First-principles data

| Compound | Symmetry | System | Theory | Result |
|---|---|---|---|---|
| Ba2AuO2Cl | R-3m | Se substituting for Cl, 1 in 7 | r²SCAN | lattice parameter along the a axis 4.323 Å; lattice constant c 29.10 Å; mean dopant-site bond length (CN = 12) 3.570 Å; relative change in volume per atom 0.627 % |
| Au2Sb | P63/mmc | Sn substituting for Sb, 1 in 8 | r²SCAN | lattice parameter along the a axis 4.137 Å; lattice constant c 8.837 Å; mean dopant-site bond length (CN = 6) 2.827 Å; relative change in volume per atom -0.476 % |